With r2SCAN meta-GGA, we obtain for monoclinic Zn4Hg3Te7 in Cm, monoclinic a formation energy from the elements of -0.40 eV/atom.

With r2SCAN meta-GGA, we obtain for rhombohedral Al2CuAgAu4 in R-3m, rhombohedral (+6.75% shear strain between [11-20] and [1-100]) an average distance from each atom to its closest neighbor of 2.637 Å, a shortest Cu nearest-neighbour distance of 2.618 Å and a longest center-to-vertex distance in the Cu coordination polyhedron of 2.775 Å.

Calculations on tetragonal In4AuPd in P4/mmm, tetragonal with HSE06 hybrid DFT (remark: without LO-TO splitting) yield a top zone-centre optical mode of 161 cm⁻¹.

With HSE06 hybrid DFT, we obtain for FePd5Sb in P4/mmm a DOS near EF (about ±0.4 eV) of 0.200 states/eV per atom and a largest local magnetic moment (spin contribution) of 3.942 μB.

Calculations on orthorhombic Al6PtNi3La in Amm2, orthorhombic with r2SCAN meta-GGA yield a formation energy from the elements of -0.72 eV/atom.

With r2SCAN meta-GGA, we obtain for triclinic C10H12Cl2AgN4O2 in P-1, triclinic (remark: doubtful: a missing or small moment may come from starting with too little spin, or none) a DOS near EF (about ±0.4 eV) of 0.088 states/eV per atom.

With DFT (PBEsol), we obtain for monoclinic NbSc2KO6 in C2/m, monoclinic a calculated band gap of 3.26 eV.

Calculations on orthorhombic ordered LiTa0.5Nb0.5O3 in Imm2, orthorhombic with r2SCAN meta-GGA yield a formation energy from the elements of -2.81 eV/atom.

With DFT-LDA, we obtain for rhombohedral InCu2Pd4Y in R-3m, rhombohedral (remark: doubtful: it includes the strain energy of another functional's geometry) a formation energy from the elements of -0.46 eV/atom.

Calculations on Zr2ZnC in P63/mmc with PET-MAD-S 1.6 (machine-learned potential) yield a lowest zone-centre optic mode frequency (negative when imaginary) of 45.07 cm⁻¹.

Calculations on tetragonal CH4N2Se in P4/nmm, tetragonal with r2SCAN+D3(BJ) yield an elastic constant C33 of 59.06 GPa, an elastic constant C44 of 7.35 GPa and a Poisson's ratio (Voigt–Reuss–Hill average) of 0.317.

With TPSSh, we obtain for triclinic C20H10N4S2 in P-1, triclinic a calculated band gap of 1.14 eV.